PET-MAD-S 1.6 (machine-learned potential) run on Al₃BNAs₃ (space group Cm, no. 8) (remark: without LO-TO splitting) finished: highest phonon wavenumber at q = 0 (without LO–TO splitting) = 706 1/cm
DFT-PBEsol run on SnPbPt₂ (space group Fdd2, no. 43) (remark: without LO-TO splitting) finished: highest phonon wavenumber at q = 0 (without LO–TO splitting) = 194 1/cm
PET-OMat-S (machine-learned potential) run on Al₄NiRu₃ (space group Cmmm, no. 65) (remark: without LO-TO splitting) finished: highest phonon wavenumber at q = 0 (without LO–TO splitting) = 391 1/cm
DFT-PBEsol run on fluorite-type In₂Au (remark: without LO-TO splitting) finished: highest phonon wavenumber at q = 0 (without LO–TO splitting) = 121 1/cm
DFT-PBEsol run on Ga2AlPAs2 (space group Imm2), -2% biaxial strain in the (010) plane (remark: without LO-TO splitting) finished: highest phonon wavenumber at q = 0 (without LO–TO splitting) = 427 1/cm
PET-OMat-S+D3(BJ) (machine-learned potential) run on Al₃Ga₃InSb₇ (space group R3m, no. 160) (remark: without LO-TO splitting) finished: highest phonon wavenumber at q = 0 (without LO–TO splitting) = 328 1/cm
DFT-PBEsol run on Co2Ag3Al3 (space group P4/mmm) (remark: without LO-TO splitting) finished: highest phonon wavenumber at q = 0 (without LO–TO splitting) = 316 1/cm
PET-OMat-S (machine-learned potential) run on HfZr2In (space group P4/mmm) (remark: without LO-TO splitting) finished: highest phonon wavenumber at q = 0 (without LO–TO splitting) = 175 1/cm
DFT-r2SCAN run on Au₅La (space group P6/mmm, no. 191) (remark: without LO-TO splitting) finished: highest phonon wavenumber at q = 0 (without LO–TO splitting) = 188 1/cm
DFT-r2SCAN run on CdSn₂Pb₃S₆ (space group C2/m, no. 12) (remark: without LO-TO splitting) finished: highest phonon wavenumber at q = 0 (without LO–TO splitting) = 243 1/cm
SevenNet-l3i5 (machine-learned potential) run on BaCa2Hg4 (space group Immm) (remark: without LO-TO splitting) finished: highest phonon wavenumber at q = 0 (without LO–TO splitting) = 140 1/cm
DFT-PBEsol run on KNaTa2O6 (space group Amm2), at 7.5 GPa (remark: without LO-TO splitting) finished: highest phonon wavenumber at q = 0 (without LO–TO splitting) = 929 1/cm
MACE-MPA-0 (machine-learned potential) run on Mn₂BaPAs (space group I4mm, no. 107) (remark: without LO-TO splitting) finished: highest phonon wavenumber at q = 0 (without LO–TO splitting) = 327 1/cm
SevenNet-l3i5 (machine-learned potential) run on Na4Co3IrTe8 (space group R-3m) (remark: without LO-TO splitting) finished: highest phonon wavenumber at q = 0 (without LO–TO splitting) = 216 1/cm
DFT (LDA) run on MnB₂ (space group P6/mmm, no. 191) (remark: not the ground state; without LO-TO splitting) finished: highest phonon wavenumber at q = 0 (without LO–TO splitting) = 928 1/cm
PET-MAD-S 1.6+D3(BJ) (machine-learned potential) run on Na2MgTiS4 (space group I-42m) (remark: without LO-TO splitting) finished: highest phonon wavenumber at q = 0 (without LO–TO splitting) = 423 1/cm
rVV10 run on C₁₀H₉BrN₂O (space group P1̄, no. 2) (remark: without LO-TO splitting) finished: highest phonon wavenumber at q = 0 (without LO–TO splitting) = 3196 1/cm
SevenNet-l3i5 (machine-learned potential) run on In₂YRbCl₆ (space group R3, no. 146) (remark: without LO-TO splitting) finished: highest phonon wavenumber at q = 0 (without LO–TO splitting) = 249 1/cm
DFT-PBEsol run on Al₄NiCoO₈ (space group F4̄3m, no. 216) (remark: not the ground state; without LO-TO splitting) finished: highest phonon wavenumber at q = 0 (without LO–TO splitting) = 746 1/cm
PET-OMat-S (machine-learned potential) run on Al₃AuY₄ (space group Pmm2, no. 25) (remark: without LO-TO splitting) finished: highest phonon wavenumber at q = 0 (without LO–TO splitting) = 311 1/cm
DFT-PBEsol run on CoMn₇ (space group R3̄m, no. 166) (remark: without LO-TO splitting) finished: highest phonon wavenumber at q = 0 (without LO–TO splitting) = 285 1/cm
PET-OMat-S (machine-learned potential) run on Rh₄AlHf₅ (space group P4/mmm, no. 123) (remark: without LO-TO splitting) finished: highest phonon wavenumber at q = 0 (without LO–TO splitting) = 276 1/cm
rVV10 run on S₂As₂O₉ (space group P2₁/c, no. 14), P = 1.5 GPa (remark: without LO-TO splitting) finished: highest phonon wavenumber at q = 0 (without LO–TO splitting) = 1202 1/cm
DFT-PBEsol run on GaCo₂PtSc₄ (space group R3̄m, no. 166) (remark: without LO-TO splitting) finished: highest phonon wavenumber at q = 0 (without LO–TO splitting) = 264 1/cm